Computed values

## ZrMnNi6 (P4/mmm)
r2SCAN+SOC results
orbital moments (spins along c, Mn): 0.015 μB
orbital moments (spins along a, Mn): 0.013 μB

## europium osmium iridium silicide (EuOsIrSi2) (I-4m2), Os-189 Mossbauer data
r²SCAN results
isomer shift against a source of ¹⁸⁹Ir (Os): 0.22 mm/s
quadrupole coupling (Os): 7.66 mm/s
field gradient Vzz (Os): 10.8 ×10²¹ V/m²
field gradient's asymmetry (Os): 0.00